First-principles data

crystal & symmetry & case & functional & result \\
\hline
chalcopyrite AgAlS$_{2}$ & - & substitutional copper impurity at the aluminum site, site fraction 1/10 & PBEsol+DMFT & maximum long-time d-shell magnetic moment in the paramagnetic phase 0.011 Bohr magnetons; largest instantaneous d-electron local moment 0.228 Bohr magnetons \\
SrNi$_{2}$Ge$_{2}$ & I4/mmm, #139 & - & PBEsol+DMFT & maximum long-time d-shell magnetic moment in the paramagnetic phase 0.069 Bohr magnetons; largest instantaneous d-electron local moment 0.980 Bohr magnetons; quasiparticle mass enhancement factor m*/m$_{b}$ 1.210 \\
FeNi2 & P-3m1 & - & PBEsol+DMFT & maximum long-time d-shell magnetic moment in the paramagnetic phase 2.054 Bohr magnetons; largest instantaneous d-electron local moment 2.497 Bohr magnetons \\
Y$_{2}$Pd$_{2}$In & - & thin (100)-oriented layer, ≈8 Å thick, Pd → Ge substitution at the outermost Pd sites & PBEsol+DMFT & maximum long-time d-shell magnetic moment in the paramagnetic phase 0.000 Bohr magnetons; largest instantaneous d-electron local moment 0.785 Bohr magnetons; quasiparticle mass enhancement factor m*/m$_{b}$ 1.002 \\
Co$_{5}$Si$_{3}$ & P6$_{3}$/mcm, #193 & neutral vacant cobalt site (15-fold site), 32-atom supercell & PBEsol+DMFT & maximum long-time d-shell magnetic moment in the paramagnetic phase 0.404 Bohr magnetons; largest instantaneous d-electron local moment 1.412 Bohr magnetons \\
ScMn$_{3}$Rh$_{3}$P$_{4}$ & P$\bar{6}$m2, #187 & - & PBEsol+DMFT & maximum long-time d-shell magnetic moment in the paramagnetic phase 0.810 Bohr magnetons; largest instantaneous d-electron local moment 2.075 Bohr magnetons; quasiparticle mass enhancement factor m*/m$_{b}$ 1.956 \\
Zr$_{2}$Rh$_{2}$Au & P4/mbm, #127 & - & PBEsol+DMFT & maximum long-time d-shell magnetic moment in the paramagnetic phase 0.050 Bohr magnetons; largest instantaneous d-electron local moment 1.204 Bohr magnetons; quasiparticle mass enhancement factor m*/m$_{b}$ 1.028 \\
Cs$_{4}$CrTe$_{4}$ & I$\bar{4}$2m, #121 & - & PBEsol+DMFT & maximum long-time d-shell magnetic moment in the paramagnetic phase 2.595 Bohr magnetons; largest instantaneous d-electron local moment 2.986 Bohr magnetons \\
Fe$_{3}$Ge & Pm$\bar{3}$m, #221 & substitutional tin impurity at the iron site, 4.17% Sn doping & PBEsol+DMFT & maximum long-time d-shell magnetic moment in the paramagnetic phase 1.892 Bohr magnetons; largest instantaneous d-electron local moment 2.350 Bohr magnetons \\
FeIr3 & P4/mmm & Y substituting for Ir (site 2 of 2), 1 in 24 & PBEsol+DMFT & maximum long-time d-shell magnetic moment in the paramagnetic phase 1.019 Bohr magnetons; largest instantaneous d-electron local moment 2.127 Bohr magnetons \\
Pd2Ni2Zn3 & R-3m & (001) surface, 12.0 Å film & PBEsol+DMFT & maximum long-time d-shell magnetic moment in the paramagnetic phase 0.189 Bohr magnetons; largest instantaneous d-electron local moment 0.941 Bohr magnetons; quasiparticle mass enhancement factor m*/m$_{b}$ 1.500 \\
HfMoSi & Pnma, #62 & neutral vacant silicon site, 24-atom supercell & PBEsol+DMFT & maximum long-time d-shell magnetic moment in the paramagnetic phase 0.107 Bohr magnetons; largest instantaneous d-electron local moment 1.755 Bohr magnetons \\
L12 TiRh$_{3}$ & - & substitutional lutetium impurity at the titanium site, 25% Lu doping & PBEsol+DMFT & maximum long-time d-shell magnetic moment in the paramagnetic phase 0.086 Bohr magnetons; largest instantaneous d-electron local moment 1.545 Bohr magnetons \\
MnAu$_{5}$Cu & P4/mmm, #123 & neutral vacant copper site, 28-atom supercell & PBEsol+DMFT & maximum long-time d-shell magnetic moment in the paramagnetic phase 4.063 Bohr magnetons; largest instantaneous d-electron local moment 4.129 Bohr magnetons \\
Sc$_{3}$Co$_{2}$Pd & P4/mmm, #123 & - & PBEsol+DMFT & maximum long-time d-shell magnetic moment in the paramagnetic phase 0.330 Bohr magnetons; largest instantaneous d-electron local moment 1.439 Bohr magnetons \\
Sr$_{2}$CuO$_{3}$ & Immm, #71 & - & PBEsol+DMFT & maximum long-time d-shell magnetic moment in the paramagnetic phase 0.141 Bohr magnetons; largest instantaneous d-electron local moment 0.759 Bohr magnetons \\